Calculations on the aqueous [Hf(C₂O₄)(OH)(H₂O)₄]⁺ ion (pentagonal bipyramidal, singlet, ligand bound by 2 carboxyl O; ligand, in any protonation state: oxalate) with ωB97M-V/SMD//B3LYP-D4 with no outer waters yield a lowest Wiberg bond order from Hf to the ligand's carboxyl O of 0.51, a highest Wiberg bond order from Hf to the ligand's carboxyl O of 0.52, a Wiberg bond order from Hf to hydroxide of 1.08, a lowest Wiberg bond order from Hf to water of 0.34 and a highest Wiberg bond order from Hf to water of 0.38.